HSE06 run on silicon, Fe–Sn defect pair (Fe_i–Sn_Si), charge +1, spin 3/2, about C2v symmetry, nucleus: Si with 4 Si at 2.33 to 2.36 Å, 4.8 Å from the atom with the most spin, mean of 2 alike finished: Voronoi spin population of the atom = 0.008 electrons, net s-electron spin within the atom's projector augmented-wave sphere = 0.001 electrons, l = 1 component of the spin population in the atom's PAW sphere = 0.004 electrons, Nd↑ − Nd↓ in the atom's PAW sphere = 0.001 electrons
DD-PBE0 on HSE06 geometries run on monoclinic hafnium oxide, Sc incorporated on the Hf sublattice, charge 0, spin 1/2, about C1 symmetry, nucleus: Sc with 7 O at 2.05 to 2.33 Å, part of the defect, 2.19 Å from the atom with the most spin (remark: a lower, rearranged state exists) finished: Voronoi spin population of the atom = -0.009 electrons